Calculated properties

polar orthorhombic (Pca21) ZrO2 with N on 3.12% of the anion sites and compensating vacancies on 1.56% of the O sites, stress-free, Zr32O61N2 cell, uniform polarization reversal through the tetragonal structure
functional: DFT-LDA
remark: not checked against measurements
barrier height for polarization switching: 28.2 meV per formula unit
E_reversed − E_initial (dopants fixed in place): 12.1 meV per formula unit
ferroelectric polarization P_s along c, half of the total reversal 2P_s: 51.3 μC/cm²

polar orthorhombic (Pca21) ZrO2 with Sc on 12.5% of the cation sites and Nb on 12.5% of the cation sites, stress-free, one quasi-random Zr24Sc4Nb4O64 cell, uniform polarization reversal with oxygen crossing the cation planes, through Pbcm
functional: DFT (PBEsol)
remark: not checked against measurements
barrier height for polarization switching: 121.9 meV per formula unit
E_reversed − E_initial (dopants fixed in place): 1.0 meV per formula unit
ferroelectric polarization P_s along c, half of the total reversal 2P_s: 66.6 μC/cm²

Ni-doped polar orthorhombic HfO2 (Pca2₁) with Ni on 9.38% of cation sites and charge-compensating vacancies on 4.69% of O sites, zero stress, single Hf29Ni3O61 SQS, homogeneous polarization switching via Pbcm, O ions crossing the cation planes
functional: DFT (r2SCAN)
remark: not checked against measurements
barrier height for polarization switching: 177.6 meV per formula unit
E_reversed − E_initial (dopants fixed in place): 44.5 meV per formula unit
ferroelectric polarization P_s along c, half of the total reversal 2P_s: 72.3 μC/cm²

Ga-doped polar orthorhombic Hf0.5Zr0.5O2 (Pca2₁) with Ga on 6.25% of cation sites and charge-compensating vacancies on 1.56% of O sites, (001) thin film, in-plane biaxial strain -3%, one Hf15Zr15Ga2O63 quasirandom supercell, homogeneous ferroelectric switching with the path passing through the tetragonal polymorph
functional: DFT (r2SCAN)
remark: not checked against measurements
barrier height for polarization switching: 67.9 meV per formula unit
E_reversed − E_initial (dopants fixed in place): 38.0 meV per formula unit
ferroelectric polarization P_s along c, half of the total reversal 2P_s: 54.2 μC/cm²

In-doped polar orthorhombic ZrO2 (Pca2₁) with In on 12.5% of cation sites and charge-compensating vacancies on 3.12% of O sites, zero external stress, single Zr28In4O62 SQS cell, lowest-lying free (unconstrained) switching path found, 32-f.u. cell
functional: HSE06 on r²SCAN+rVV10 geometries
remark: not checked against measurements
barrier height for polarization switching: 27.7 meV per formula unit

polar orthorhombic (Pca21) HfO2 with Pb on 3.12% of the cation sites and compensating vacancies on 1.56% of the O sites, stress-free, one quasi-random Hf31PbO63 cell, uniform polarization reversal with oxygen crossing the cation planes, through Pbcm
functional: DFT (r2SCAN)
remark: not checked against measurements
barrier height for polarization switching: 170.1 meV per formula unit
E_reversed − E_initial (dopants fixed in place): 0.0 meV per formula unit
ferroelectric polarization P_s along c, half of the total reversal 2P_s: 67.7 μC/cm²

polar orthorhombic (Pca21) HfO2 with N on 6.25% of the anion sites and compensating vacancies on 3.12% of the O sites, stress-free, Hf32O58N4 cell, uniform polarization reversal through the tetragonal structure
functional: DFT (r2SCAN)
remark: not checked against measurements; the tetragonal structure is distorted
barrier height for polarization switching: 34.3 meV per formula unit
E_reversed − E_initial (dopants fixed in place): 8.4 meV per formula unit
ferroelectric polarization P_s along c, half of the total reversal 2P_s: 40.7 μC/cm²

wurtzite Al0.75Sc0.25N alloyed with Ga at 8.33% of the cation sites, (0001) film, biaxial strain ε = +1%, one Al32Sc12Ga4N48 quasirandom cell, lowest-lying unconstrained +P to −P path found, 48 f.u.
functional: DFT (r2SCAN)
remark: not checked against measurements
barrier height for polarization switching: 68.9 meV per formula unit

wurtzite AlN co-doped with Ca (8.33% of cation sites) and V (4.17% of cation sites), cell relaxed to zero stress, single Al42Ca4V2N48 SQS, all units switched together via the layered hexagonal phase
functional: DFT-LDA
remark: not checked against measurements
barrier height for polarization switching: 148.1 meV per formula unit
E_reversed − E_initial (dopants fixed in place): 3.4 meV per formula unit
ferroelectric polarization P_s along c, half of the total reversal 2P_s: 127.6 μC/cm²

wurtzite GaN with Ge on 6.25% of the cation sites and compensating vacancies on 2.08% of the cation sites, stress-free, one quasi-random Ga44Ge3N48 cell, uniform polarization reversal through the layered hexagonal structure
functional: DFT (r2SCAN)
remark: not checked against measurements
barrier height for polarization switching: 457.2 meV per formula unit
E_reversed − E_initial (dopants fixed in place): -0.1 meV per formula unit
ferroelectric polarization P_s along c, half of the total reversal 2P_s: 134.1 μC/cm²

polar orthorhombic (Pca21) Hf0.5Zr0.5O2 with Mg on 3.12% of the cation sites and compensating vacancies on 1.56% of the O sites, (001) film at 0% biaxial strain, one quasi-random Zr16Hf15MgO63 cell, uniform polarization reversal with the polar and spacer layers swapping roles
functional: r²SCAN+rVV10
remark: not checked against measurements
barrier height for polarization switching: 51.2 meV per formula unit
E_reversed − E_initial (dopants fixed in place): 17.5 meV per formula unit
ferroelectric polarization P_s along c, half of the total reversal 2P_s: 50.5 μC/cm²

polar orthorhombic (Pca21) HfO2 with La on 3.12% of the cation sites and F on 1.56% of the anion sites, stress-free, one quasi-random Hf31LaO63F cell, uniform polarization reversal with oxygen crossing the cation planes, through Pbcm
functional: r²SCAN+rVV10
remark: not checked against measurements
barrier height for polarization switching: 159.0 meV per formula unit
E_reversed − E_initial (dopants fixed in place): -0.1 meV per formula unit
ferroelectric polarization P_s along c, half of the total reversal 2P_s: 66.8 μC/cm²

wurtzite AlN with Mg on 12.5% of the cation sites and Si on 12.5% of the cation sites, stress-free, one quasi-random Al36Mg6Si6N48 cell, uniform polarization reversal through the layered hexagonal structure
functional: DFT-LDA
remark: not checked against measurements
barrier height for polarization switching: 188.8 meV per formula unit
E_reversed − E_initial (dopants fixed in place): -1.1 meV per formula unit
ferroelectric polarization P_s along c, half of the total reversal 2P_s: 135.7 μC/cm²

polar orthorhombic (Pca21) ZrO2 with Ge on 6.25% of the cation sites, (001) film at -1% biaxial strain, one quasi-random Zr30Ge2O64 cell, uniform polarization reversal with the polar and spacer layers swapping roles
functional: DFT-LDA
remark: not checked against measurements
barrier height for polarization switching: 16.7 meV per formula unit
E_reversed − E_initial (dopants fixed in place): 0.0 meV per formula unit
ferroelectric polarization P_s along c, half of the total reversal 2P_s: 50.4 μC/cm²

polar orthorhombic (Pca21) ZrO2 with Mo on 12.5% of the cation sites and compensating vacancies on 6.25% of the cation sites, stress-free, one quasi-random Zr26Mo4O64 cell, lowest unconstrained path found for polarization reversal in 32 formula units
functional: DFT (PBEsol)
remark: not checked against measurements
barrier height for polarization switching: 14.3 meV per formula unit

polar o-phase of HfO2 (space group Pca2_1) doped with Ta at 12.5% of cation sites and charge-balanced by vacancies on 3.12% of cation sites, zero external stress, single Hf27Ta4O64 SQS cell, lowest-lying free (unconstrained) switching path found, 32-f.u. cell
functional: DFT-LDA
remark: not checked against measurements
barrier height for polarization switching: 50.8 meV per formula unit

polar orthorhombic HfO2 (S.G. 29, Pca21), 1.56% O site vacancies, uncompensated, (001) film at +2% biaxial strain, Hf32O63 cell, uniform polarization reversal with oxygen crossing the cation planes, through Pbcm
functional: DFT (r2SCAN)
remark: not checked against measurements
barrier height for polarization switching: 178.4 meV per formula unit
E_reversed − E_initial (dopants fixed in place): -0.1 meV per formula unit
ferroelectric polarization P_s along c, half of the total reversal 2P_s: 72.0 μC/cm²

wurtzite AlN alloyed with Yb at 16.7% of the cation sites, zero external stress, single Al40Yb8N48 SQS cell, lowest-lying free (unconstrained) switching path found, 48-f.u. cell
functional: DFT (r2SCAN)
remark: not checked against measurements
barrier height for polarization switching: 71.8 meV per formula unit

polar orthorhombic (Pca21) ZrO2 with Cr on 12.5% of the cation sites and compensating vacancies on 3.12% of the O sites, stress-free, one quasi-random Zr28Cr4O62 cell, uniform polarization reversal through the tetragonal structure
functional: DFT-LDA
remark: not checked against measurements; the tetragonal structure is distorted
barrier height for polarization switching: 84.7 meV per formula unit
E_reversed − E_initial (dopants fixed in place): 44.3 meV per formula unit
ferroelectric polarization P_s along c, half of the total reversal 2P_s: 41.6 μC/cm²

wurtzite ZnO co-doped with Li (8.33% of cation sites) and Ga (8.33% of cation sites), zero external stress, single Zn40Li4Ga4O48 SQS cell, lowest-lying free (unconstrained) switching path found, 48-f.u. cell
functional: DFT (PBEsol)
remark: not checked against measurements
barrier height for polarization switching: 48.2 meV per formula unit

wurtzite GaN co-doped with Sr (25% of cation sites) and Sn (25% of cation sites), zero external stress, single Ga24Sr12Sn12N48 SQS cell, lowest-lying free (unconstrained) switching path found, 48-f.u. cell
functional: HSE06 on r²SCAN+rVV10 geometries
remark: not checked against measurements; a structure has almost no gap, so the k-mesh may be too coarse
barrier height for polarization switching: 35.0 meV per formula unit

polar orthorhombic (Pca21) ZrO2 with Gd on 6.25% of the cation sites, Si on 3.12% of the cation sites and compensating vacancies on 1.56% of the O sites, stress-free, one quasi-random Zr29Gd2SiO63 cell, uniform polarization reversal with oxygen crossing the cation planes, through Pbcm
functional: r²SCAN+rVV10
remark: not checked against measurements
barrier height for polarization switching: 122.1 meV per formula unit
E_reversed − E_initial (dopants fixed in place): 11.8 meV per formula unit
ferroelectric polarization P_s along c, half of the total reversal 2P_s: 71.8 μC/cm²

polar orthorhombic (Pca21) HfO2 with Al on 6.25% of the cation sites, Si on 3.12% of the cation sites and compensating vacancies on 1.56% of the O sites, stress-free, one quasi-random Hf29Al2SiO63 cell, uniform polarization reversal through the tetragonal structure
functional: DFT (PBEsol)
remark: not checked against measurements; the tetragonal structure is distorted
barrier height for polarization switching: 66.5 meV per formula unit
E_reversed − E_initial (dopants fixed in place): 50.4 meV per formula unit
ferroelectric polarization P_s along c, half of the total reversal 2P_s: 39.3 μC/cm²

Ba-doped polar orthorhombic HfO2 (Pca2₁) with Ba on 3.12% of cation sites and charge-compensating vacancies on 1.56% of O sites, (111) film, biaxial strain ε = +2%, one Hf31BaO63 quasirandom cell, lowest-lying unconstrained +P to −P path found, 32 f.u.
functional: DFT (r2SCAN)
remark: not checked against measurements
barrier height for polarization switching: 32.5 meV per formula unit